Calculated properties

When KTl2VSe4 (I-42m) is calculated with HSE, the calculated direct gap Eg^dir is 2.17 eV, the calculated energy gap including spin-orbit interaction is 2.13 eV and the calculated smallest direct gap including spin–orbit coupling (SOC) is 2.13 eV.
We ran HSE on C5H3BrOS (P21/c) and found that its calculated direct gap Eg^dir is 3.64 eV and its calculated energy gap including spin-orbit interaction is 3.44 eV.